Calculated properties

| crystal | system | functional | remark | common logarithm of the fraction of sites occupied by the intact molecule at equilibrium at 250 °C, disregarding reactions |
|---|---|---|---|---|
| amorphous SiO2 with 4.1 OH per nm² | dichlorobis(cyclopentadienyl)hafnium adsorbed on a full inhibitor layer of bis(dimethylamino)dimethylsilane (bound by SiMe2(NMe2)2 + H* → SiC4H12N* + C2H7N; 2.1 per nm²), 1.45 nm² cell, gas at 10 Pa | transition-state theory on r2SCAN+rVV10 | not checked against measurements; one patch of a glass that a learned potential made; the slab has a lower form; with estimated vibrations | -6.4 |